At the r2SCAN+rVV10 level, a bilayer of MoSSe (S-Mo-Se from the bottom) with its upper layer shifted 5/12 of the cell's long diagonal from AbA AbA stacking (sites lettered from the bottom, anions in capitals, AbA BcB is at 1/3) (remark: not checked against measurements) shows a relative stacking energy (AbA BcB set to zero) of 9.55 meV per unit cell, a distance from the top atomic plane of the lower layer to the bottom atomic plane of the upper layer of 3.231 Å and an out-of-plane potential difference (top minus bottom, in vacuum) of 1358.7 mV.
According to r²SCAN, Cu solute in hexagonal hafnium boride (HfB₂) in P6/mmm, No. 191 (rich conditions defined by equilibrium with the elemental solids or by vacancy formation energies falling to zero, other intermetallic or compound phases disregarded) (remark: this method missed its lab check; may not be converged with the cell's size; this route is in doubt) has an activation energy for Hf-vacancy-mediated diffusion at equilibrium under Hf-rich conditions, referenced to the most stable site of 13.33 eV and a Q (V_Hf mechanism, equilibrium, B-rich, from the most stable site) of 6.10 eV.
According to r2SCAN ΔSCF on r2SCAN+rVV10 geometries, a Cl atom (in Cl3Hf; bonded to Hf) of reacted HfCl4 (split into Cl3Hf (on F, O and Zn) and Cl (on Zn)) on fluorinated wurtzite ZnO(10-10), with 11.9 F per nm² (coverage = 0.75/nm2) (remark: its lab check passed, but had no case like this; the surface is metastable, as it has a lower form; other products may be lower) has a Cl 2p3/2 core-level binding energy (CLBE, from the surface's pre-adsorption vacuum level, aligned to one measured peak) of 205.11 eV.
According to GGA-PBEsol, Dy-doped layered hexagonal GaN (16.7% of cation sites, layers held flat) (zero stress, one Ga₄₀Dy₈N₄₈ special quasirandom structure (SQS)) (remark: not checked against measurements) has a lattice constant a of 3.427 Å and a c lattice parameter of 4.741 Å.